Rb3CuGe4 [No. 59] / DFT (r2SCAN) / mean Bader basin volume (Rb) 31.4 Å³ / mean Bader basin volume (Cu) 20.4 Å³ / mean Bader basin volume (Ge) 35.4 Å³
MgCo3FeO8 [C2/m] / r2SCAN+U / mean Bader basin volume (Mg) 4.8 Å³ / mean Bader basin volume (Co) 6.9 Å³ / mean Bader basin volume (Fe) 7.5 Å³ / mean Bader basin volume (O) 12.9 Å³
Sc2Ni2Sn [No. 65] / DFT (r2SCAN) / mean Bader basin volume (Sc) 11.3 Å³ / mean Bader basin volume (Ni) 17.4 Å³ / mean Bader basin volume (Sn) 29.2 Å³
LaAu2Zn [No. 63] / DFT (r2SCAN) / mean Bader basin volume (La) 22.4 Å³ / mean Bader basin volume (Au) 25.7 Å³ / mean Bader basin volume (Zn) 14.8 Å³
Dy3Sc2S7 [No. 12] / DFT (r2SCAN) / mean Bader basin volume (Dy) 15.5 Å³ / mean Bader basin volume (Sc) 10.4 Å³ / mean Bader basin volume (S) 26.6 Å³
RbNa2NbBr8 [No. 2] / r2SCAN+rVV10 / mean Bader basin volume (Rb) 30.6 Å³ / mean Bader basin volume (Na) 9.9 Å³ / mean Bader basin volume (Nb) 12.1 Å³ / mean Bader basin volume (Br) 40.5 Å³
Bi6WO12 [No. 148] / DFT (r2SCAN) / mean Bader basin volume (Bi) 19.1 Å³ / mean Bader basin volume (W) 8.8 Å³ / mean Bader basin volume (O) 14.3 Å³
Fe5Ir3 [No. 65] / DFT (r2SCAN) / mean Bader basin volume (Fe) 10.2 Å³ / mean Bader basin volume (Ir) 18.2 Å³
Na2Ge2S5 [No. 63] / DFT (r2SCAN) / mean Bader basin volume (Na) 11.0 Å³ / mean Bader basin volume (Ge) 12.7 Å³ / mean Bader basin volume (S) 34.6 Å³
Ca4MgGa3 [P4/mmm] / DFT (r2SCAN) / mean Bader basin volume (Ca) 15.5 Å³ / mean Bader basin volume (Mg) 27.4 Å³ / mean Bader basin volume (Ga) 38.2 Å³
BaCa2YAu4 [No. 166] / DFT (r2SCAN) / mean Bader basin volume (Ba) 27.9 Å³ / mean Bader basin volume (Ca) 14.5 Å³ / mean Bader basin volume (Y) 15.6 Å³ / mean Bader basin volume (Au) 34.1 Å³
Ba6MgIn3 [P21/m] / DFT (r2SCAN) / mean Bader basin volume (Ba) 35.3 Å³ / mean Bader basin volume (Mg) 52.9 Å³ / mean Bader basin volume (In) 52.4 Å³